Computed values

We ran r²SCAN on rock-salt CaSe (Fm-3m) and found that its VRH shear modulus G is 36.13 GPa, its aggregate Young's modulus Y (VRH) is 88.05 GPa, its C11 is 116.8 GPa, its C12 is 19.79 GPa, its C44 is 29.63 GPa and its Poisson's ratio (Voigt–Reuss–Hill average) is 0.218.
We ran PET-OMAD-S (machine-learned potential) on La4Cs4Se3STe4 (R3m) and found that its VRH shear modulus G is 13.18 GPa, its aggregate Young's modulus Y (VRH) is 34.19 GPa, its C11 is 43.12 GPa, its C12 is 17.46 GPa, its C13 is 20.10 GPa and its C33 is 53.09 GPa.